Computed values

| Compound | Symmetry | System | Method | Remark | Result |
|---|---|---|---|---|---|
| amorphous SiO2 with 4.1 F per nm² | - | C atom (bonded to 2 H, C and Si) of intact adsorbed (3-aminopropyl)triethoxysilane, coverage 0.69 per nm² | PBEsol ΔSCF on r2SCAN+rVV10 geometries | its lab check passed, but had no case like this; one small patch, and a learned potential made the glass; the surface is metastable, as it has a lower form | C 1s core-level binding energy (CLBE, from the surface's pre-adsorption vacuum level, aligned to one measured peak) 289.90 eV |
| Al₃N₄Y | Cm | Sr-for-Y substitution, ordered alloy | r2SCAN with HSE06 band edges + a polaron self-interaction correction | the host's gap may be too narrow; this method missed its lab check | (0/-1) charge transition level above the VBM 1.18 eV; (0/-1) charge transition level below the CBM 2.53 eV |
| reactant complex of the gas-phase protolysis Pt(CH3)Cp(OH)2 + H2O → PtCp(OH)3 + CH4 | - | singlet spin state | ωB97X-D3(BJ) | - | hydrogen–carbon distance for the bond that the reaction forms 4.09 angstrom; H–C Mayer BO (bond made in the reaction) 0.00 |
| tetragonal (P42/nmc) Hf0.5Zr0.5O2 with Y on 3.12% of the cation sites and P on 3.12% of the cation sites | - | stress-free, one quasi-random Hf15Zr15YPO64 cell | DFT-LDA | not checked against measurements | shortest pseudocubic lattice parameter 5.023 angstrom; second-longest pseudocubic lattice parameter 5.032 angstrom; long-axis lattice parameter of the pseudocubic cell 5.098 angstrom |